According to WC, WAl in Cmmm has an atomic volume of 15.2 A^3/atom.
According to DFT-LDA, CdMnS2 in Cm (+2.4% strain along [100], no Poisson relaxation) has a net spin moment of 0.00 μ_B/atom.